r2SCAN molecular dynamics gives the recoil ejection of Cl from the surface of aminated monoclinic HfO2(001), with 3.8 bridging NH2 and 3.8 bridging OH per nm², then modified (added HCl: 0.9 per nm²) (Cl coordinated to 1 Hf of the surface and sitting 0.25 Å below the top atom, one run after a 6.103 eV kick straight out along the normal, lateral cell area 1.06 nm², 0 K) an upward displacement of the Cl atom at 8.8 fs of 0.50 Å, an upward displacement of the Cl atom at 19.3 fs of 1.07 Å, an upward displacement of the Cl atom at 28.3 fs of 1.52 Å, an upward displacement of the Cl atom at 38.8 fs of 2.02 Å and an upward displacement of the Cl atom at 50.8 fs of 2.56 Å. r2SCAN molecular dynamics predicts that the recoil ejection of Cl from the surface of rearranged form of amorphous Si3N4 with NH2 and NH, then modified (added HCl: 0.9 per nm²) (kick along the outward normal to the Cl atom, which has 1 Cl-Si bond to the surface and lies 0.42 Å below the highest atom, 1.16 nm² cell at 0 K, one trajectory after a recoil of 6.127 eV) (remark: the fragment may still share charge with the slab where its flight was stopped; a learned potential made the glass) has an upward displacement of the Cl atom at 10.3 fs of 0.57 Å, an upward displacement of the Cl atom at 19.3 fs of 1.02 Å, an upward displacement of the Cl atom at 31.3 fs of 1.54 Å, an upward displacement of the Cl atom at 44.8 fs of 2.04 Å and an upward displacement of the Cl atom at 59.8 fs of 2.54 Å.